We ran DD-r²SCAN + one-dimensional multiphonon theory with HSE06 coupling on vanadium at the Ti position in antiferrodistortive STO (spin state with total moment 0 μB for defect charge +1 and 1 μB for defect charge 0) (remark: depends on the cell's size; may include a distortion of the host itself; such values missed their lab check badly, and real capture can be far faster) and found that its hole-capture cross section of the 0 charge state at room temperature, direct multiphonon process is 1.2e-18 cm².
We ran r²SCAN + one-dimensional multiphonon theory with HSE06 coupling on a defect pair of F in an interstitial position and Li at the Ga position in wurtzite gallium nitride (spin state with total moment 1 μB for defect charge 0 and 0 μB for defect charge -1) (remark: the same atoms are lower as another defect; from an extrapolated curve; near or past the s-wave limit, so it only shows fast capture; such values missed their lab check badly, and real capture can be far faster) and found that its hole-capture cross section of the -1 charge state at room temperature, direct multiphonon process is 2.6e-13 cm².
We ran r²SCAN + one-dimensional multiphonon theory with HSE06 coupling on Cd at the Zr position in baddeleyite (zirconium dioxide) (spin state with total moment 1 μB for defect charge +1 and 0 μB for defect charge 0) (remark: the same atoms are lower as another defect; the host also self-traps holes; from an extrapolated curve; such values missed their lab check badly, and real capture can be far faster) and found that its hole-capture cross section of the 0 charge state at room temperature, direct multiphonon process is 2.8e-16 cm².
We ran HISS + one-dimensional multiphonon theory with HSE06 coupling on Mn on Ti's site in rutile TiO2 [P42/mnm] (net spin 3 μB at charge 0 and 4 μB at charge -1) (remark: depends on the cell's size; from an extrapolated curve; such values missed their lab check badly, and real capture can be far faster) and found that its direct multiphonon electron capture cross-section at room temperature, charge state 0 is 1.1e-18 cm².
We ran r²SCAN + one-dimensional multiphonon theory with HSE06 coupling on Se at the O position in beta-gallium(III) oxide (3-fold Ga-coordinated O site, mean distance 1.91 Å, total magnetic moment 1 μB for q = +1 and 0 μB for q = 0) (remark: one charge is never the lowest (negative U); other routes probably dominate; depends on where the coupling is taken; such values missed their lab check badly, and real capture can be far faster) and found that its direct multiphonon electron capture cross-section at room temperature, charge state +1 is 6.6e-20 cm².
When Mg on Hf's site next to a vacancy of O in HfZrO4 [Pc] (on the O site with 2 Hf + 1 Zr neighbours at a mean 2.11 Å, net spin 1 μB at charge +1 and 0 μB at charge 0) is calculated with HISS + one-dimensional multiphonon theory with HSE06 coupling (remark: one charge is never the lowest (negative U); the host also self-traps holes; near or past the s-wave limit, so it only shows fast capture; such values missed their lab check badly, and real capture can be far faster), the hole-capture cross section of the 0 charge state at room temperature, direct multiphonon process is 2.1e-14 cm².
When H in an interstitial position in zincblende zinc sulphide (spin state with total moment 0 μB for defect charge +1 and 1 μB for defect charge 0) is calculated with HSE06 + one-dimensional multiphonon theory (remark: a lower electronic state was found; one charge is never the lowest (negative U); one vibration describes it poorly; from an extrapolated curve; other routes probably dominate; such values missed their lab check badly, and real capture can be far faster), the direct multiphonon electron capture cross-section at room temperature, charge state +1 is 3.3e-18 cm², the direct multiphonon electron capture cross-section at 150 K, charge state +1 is 9.1e-21 cm², the direct multiphonon electron capture cross-section at 450 K, charge state +1 is 2.3e-17 cm², the direct multiphonon electron capture coefficient at room temperature for the defect in charge state +1 is 8.8e-11 cm³/s and the E<sub>a</sub> of the electron capture cross section around 300 K, defect initially in charge state +1 is 0.15 eV.
When a defect pair of H in an interstitial position and a Si antisite on the C site in 4H-silicon carbide (hexagonal C site, spin moment 1 μB in charge state 0 and 0 μB in charge state -1, metastable in charge state -1) is calculated with r²SCAN + one-dimensional multiphonon theory with HSE06 coupling (remark: one charge is never the lowest (negative U); such values missed their lab check badly, and real capture can be far faster), the direct multiphonon electron capture cross-section at room temperature, charge state 0 is 2.8e-15 cm².
We ran HSE06 + one-dimensional multiphonon theory on Rh on Sn's site in rutile SnO2 [P42/mnm] (net spin 1 μB at charge 0 and 0 μB at charge -1) (remark: other routes probably dominate; such values missed their lab check badly, and real capture can be far faster) and found that its direct multiphonon electron capture cross-section at room temperature, charge state 0 is 5.8e-19 cm², its direct multiphonon electron capture cross-section at 150 K, charge state 0 is 8.7e-19 cm², its direct multiphonon electron capture cross-section at 450 K, charge state 0 is 4.3e-19 cm², its direct multiphonon electron capture coefficient at room temperature for the defect in charge state 0 is 1.4e-11 cm³/s, its E<sub>a</sub> of the electron capture cross section around 300 K, defect initially in charge state 0 is -0.02 eV and its hole-capture cross section of the -1 charge state at room temperature, direct multiphonon process is 1.8e-19 cm².
When Cu at the Ga position in CuAu-I ordered In<sub>0.5</sub>Ga<sub>0.5</sub>As (spin state with total moment 1 μB for defect charge -1 and 0 μB for defect charge -2) is calculated with r²SCAN + one-dimensional multiphonon theory with HSE06 coupling (remark: one charge would lose its carrier to a band; from an extrapolated curve; other routes probably dominate; such values missed their lab check badly, and real capture can be far faster), the direct multiphonon electron capture cross-section at room temperature, charge state -1 is 2.7e-22 cm² and the hole-capture cross section of the -2 charge state at room temperature, direct multiphonon process is 1e-19 cm².
We ran HISS + one-dimensional multiphonon theory with HSE06 coupling on a defect pair of a Hf vacancy and W at the Hf position in monoclinic hafnia [P2<sub>1</sub>/c, No. 14] (spin state with total moment 1 μB for defect charge -1 and 0 μB for defect charge -2) (remark: one charge is never the lowest (negative U); the host also self-traps holes; from an extrapolated curve; near or past the s-wave limit, so it only shows fast capture; such values missed their lab check badly, and real capture can be far faster) and found that its hole-capture cross section of the -2 charge state at room temperature, direct multiphonon process is 2.5e-13 cm².
We ran HISS + one-dimensional multiphonon theory with HSE06 coupling on Se on O's site in bixbyite In2O3 [Ia-3] (net spin 0 μB at charge +2 and 1 μB at charge +1) (remark: one charge is never the lowest (negative U); from an extrapolated curve; other routes probably dominate; such values missed their lab check badly, and real capture can be far faster) and found that its direct multiphonon electron capture cross-section at room temperature, charge state +2 is 6.5e-18 cm².
When a defect pair of Sn at the Si position and Al at the Si position in low quartz (silica) (spin state with total moment 1 μB for defect charge 0 and 0 μB for defect charge -1) is calculated with HISS + one-dimensional multiphonon theory with HSE06 coupling (remark: the pair isn't bound at some charges; from an extrapolated curve; near or past the s-wave limit, so it only shows fast capture; depends on where the coupling is taken; such values missed their lab check badly, and real capture can be far faster), the hole-capture cross section of the -1 charge state at room temperature, direct multiphonon process is 1.3e-13 cm².
When a defect pair of C in an interstitial position and a Pt substitutional in diamond cubic silicon [Fd-3m, No. 227] (total magnetic moment 0 μB for q = 0 and 1 μB for q = -1, metastable configuration at q = -1) is calculated with r²SCAN + one-dimensional multiphonon theory with HSE06 coupling (remark: the same atoms are lower as another defect; the spin is unsure; other routes probably dominate; such values missed their lab check badly, and real capture can be far faster), the direct multiphonon electron capture cross-section at room temperature, charge state 0 is 7.4e-17 cm².
When a defect pair of H in an interstitial position and Ga at the Al position in corundum (aluminum oxide) (total magnetic moment 1 μB for q = -2 and 0 μB for q = -3, metastable configuration at q = -2) is calculated with r²SCAN + one-dimensional multiphonon theory with HSE06 coupling (remark: it has rearranged away from the named sites; the pair isn't bound at some charges; such values missed their lab check badly, and real capture can be far faster), the direct multiphonon electron capture cross-section at room temperature, charge state -2 is 8.7e-20 cm².
When a N antisite on the B site in boron nitride (BN) [F-43m, No. 216] (spin state with total moment 0 μB for defect charge 0 and 1 μB for defect charge -1) is calculated with r²SCAN + one-dimensional multiphonon theory with HSE06 coupling (remark: a lower electronic state was found; such values missed their lab check badly, and real capture can be far faster), the direct multiphonon electron capture cross-section at room temperature, charge state 0 is 1.3e-17 cm².
When vanadium at the Al position in rhombohedral LAO (spin state with total moment 2 μB for defect charge 0 and 3 μB for defect charge -1) is calculated with DD-r²SCAN + one-dimensional multiphonon theory with HSE06 coupling (remark: such values missed their lab check badly, and real capture can be far faster), the direct multiphonon electron capture cross-section at room temperature, charge state 0 is 1.9e-17 cm².
When a native P interstitial in 3C-gallium phosphide (total magnetic moment 0 μB for q = +1 and 1 μB for q = 0, metastable configuration at q = +1) is calculated with HSE06 + one-dimensional multiphonon theory (remark: such values missed their lab check badly, and real capture can be far faster), the hole-capture cross section of the 0 charge state at room temperature, direct multiphonon process is 3e-16 cm², the hole-capture cross section of the 0 charge state at 150 K, direct multiphonon process is 1.5e-16 cm², the hole-capture cross section of the 0 charge state at 450 K, direct multiphonon process is 4.1e-16 cm², the hole capture coefficient C<sub>p</sub> at room temperature by direct multiphonon capture, initial charge state 0 is 4.2e-09 cm³/s and the apparent activation energy E<sub>σ</sub> for hole capture at charge 0, from the cross-section near 300 K is 0.02 eV.
When Al on Ge's site next to S on Ge's site in diamond-cubic Ge [Fd-3m] (net spin 0 μB at charge +1 and 1 μB at charge 0) is calculated with DD-r²SCAN + one-dimensional multiphonon theory with HSE06 coupling (remark: depends on the cell's size; from an extrapolated curve; other routes probably dominate; such values missed their lab check badly, and real capture can be far faster), the direct multiphonon electron capture cross-section at room temperature, charge state +1 is 2.4e-18 cm².
When Ag on In's site in zinc-blende InP [F-43m] (net spin 2 μB at charge 0 and 1 μB at charge -1) is calculated with HISS + one-dimensional multiphonon theory with HSE06 coupling (remark: from an extrapolated curve; other routes probably dominate; such values missed their lab check badly, and real capture can be far faster), the hole-capture cross section of the -1 charge state at room temperature, direct multiphonon process is 3e-15 cm².
When Ca on Al's site next to a vacancy of N in wurtzite AlN [P63mc] (net spin 1 μB at charge -1 and 0 μB at charge -2) is calculated with HSE06 + one-dimensional multiphonon theory (remark: depends on where the coupling is taken; such values missed their lab check badly, and real capture can be far faster), the direct multiphonon electron capture cross-section at room temperature, charge state -1 is 7.5e-20 cm², the direct multiphonon electron capture cross-section at 150 K, charge state -1 is 1.8e-20 cm², the direct multiphonon electron capture cross-section at 450 K, charge state -1 is 1.4e-19 cm², the direct multiphonon electron capture coefficient at room temperature for the defect in charge state -1 is 1.6e-12 cm³/s and the E<sub>a</sub> of the electron capture cross section around 300 K, defect initially in charge state -1 is 0.05 eV.
We ran DD-r²SCAN + one-dimensional multiphonon theory with HSE06 coupling on C on As's site next to a vacancy of As in zinc-blende GaAs [F-43m] (net spin 0 μB at charge 0 and 1 μB at charge -1, in a metastable form at charge 0) (remark: one charge is never the lowest (negative U); such values missed their lab check badly, and real capture can be far faster) and found that its direct multiphonon electron capture cross-section at room temperature, charge state 0 is 1.6e-15 cm².
When Ni at the Si position in sinoite (disilicon dinitride oxide) (spin state with total moment 5 μB for defect charge +1 and 4 μB for defect charge 0) is calculated with r²SCAN + one-dimensional multiphonon theory with HSE06 coupling (remark: the spin is unsure; one charge would lose its carrier to a band; from an extrapolated curve; such values missed their lab check badly, and real capture can be far faster), the hole-capture cross section of the 0 charge state at room temperature, direct multiphonon process is 3.9e-17 cm².
When a defect pair of H in an interstitial position and Si at the Zn position in B4 zinc oxide (spin state with total moment 1 μB for defect charge +2 and 0 μB for defect charge +1) is calculated with HISS + one-dimensional multiphonon theory with HSE06 coupling (remark: one charge is never the lowest (negative U); the pair isn't bound at some charges; near or past the s-wave limit, so it only shows fast capture; such values missed their lab check badly, and real capture can be far faster), the direct multiphonon electron capture cross-section at room temperature, charge state +2 is 4.7e-12 cm².
When Tc at the Ge position in tetragonal germania (spin state with total moment 2 μB for defect charge +1 and 3 μB for defect charge 0) is calculated with HISS + one-dimensional multiphonon theory with HSE06 coupling (remark: from an extrapolated curve; depends on where the coupling is taken; such values missed their lab check badly, and real capture can be far faster), the hole-capture cross section of the 0 charge state at room temperature, direct multiphonon process is 2.3e-19 cm².
When a defect pair of H in an interstitial position and Al at the Si position in beta-silicon nitride (spin state with total moment 1 μB for defect charge -1 and 0 μB for defect charge -2) is calculated with DD-r²SCAN + one-dimensional multiphonon theory with HSE06 coupling (remark: one charge is never the lowest (negative U); it has rearranged away from the named sites; the pair isn't bound at some charges; one vibration describes it poorly; depends on where the coupling is taken; such values missed their lab check badly, and real capture can be far faster), the direct multiphonon electron capture cross-section at room temperature, charge state -1 is 1.3e-22 cm².
When Co at the Y position in bixbyite yttria (on Y bonded to 6 O at 2.28 Å on average, magnetization 3 μB per cell at charge -1 and 2 μB per cell at charge -2, not the lowest-energy form at charge -1) is calculated with DD-r²SCAN + one-dimensional multiphonon theory with HSE06 coupling (remark: a lower electronic state was found; a real capture probably passes through an excited state; one vibration describes it poorly; such values missed their lab check badly, and real capture can be far faster), the direct multiphonon electron capture cross-section at room temperature, charge state -1 is 6.4e-19 cm².